DFT results

Cr1 Sb1 Se4 (No. 12) | r2SCAN+rVV10 | formation energy per atom: -0.47 eV/atom
Ba2S3 (I41md) | r²SCAN | formation energy per atom: -1.93 eV/atom
Cu16Cd7ZnSn8S32 (I-42m) | r2SCANh | formation energy per atom: -0.57 eV/atom
Bi2 Ca1 O4 (No. 15) | r²SCAN | formation energy per atom: -1.88 eV/atom
As1 S2 Te1 (No. 1) | r²SCAN | formation energy per atom: -0.07 eV/atom
In1 Si1 Te3 (No. 193) | r2SCAN+rVV10 | formation energy per atom: -0.27 eV/atom
B2 Mg1 O6 Pb2 (No. 15) | r²SCAN | formation energy per atom: -2.22 eV/atom
Te4 Ti3 (No. 12) | r²SCAN | formation energy per atom: -0.86 eV/atom
B2 Ca1 Mn1 O5 (No. 14) | r2SCAN+U | formation energy per atom: -2.79 eV/atom
In1 Sb1 Se1 (No. 62) | HSEsol | formation energy per atom: -0.43 eV/atom
Au3 Nb2 (No. 139) | r²SCAN | formation energy per atom: -0.14 eV/atom
Pt8 Re2 Rh1 (No. 12) | BEEF-vdW | formation energy per atom: -0.09 eV/atom
cubic CdO2 (Pa-3) | HSE | formation energy per atom: -0.52 eV/atom
Ag1 In2 Te4 (No. 166), no spin | r2SCAN+rVV10 | formation energy per atom: -0.25 eV/atom
C1 F32 Ge7 (No. 217) | optB86b-vdW | formation energy per atom: -2.35 eV/atom
ordered Zr0.75Ti0.25Zn (No. 123) | r²SCAN | formation energy per atom: -0.30 eV/atom